Simulation summary

Formula  Symmetry  Theory  Bulk elastic modulus [GPa]
cubic MgCu4Al  F-43m  r2SCAN meta-GGA  124
SrCa4Cu2N4  P4/ncc  r2SCAN meta-GGA  72
CaBe2Ge2-type LaNi2As2  -  r2SCAN meta-GGA  124
orthorhombic Zr3Pd3In2Al  Amm2  r2SCAN meta-GGA  135
trigonal dititanium nitride  P-31m  r2SCAN meta-GGA  212
trigonal caesium tellurite  P321  r2SCAN+rVV10  24
LaFeBC  P4/nmm  r2SCAN meta-GGA  117
CdSbI  P21/m  r2SCAN+rVV10  14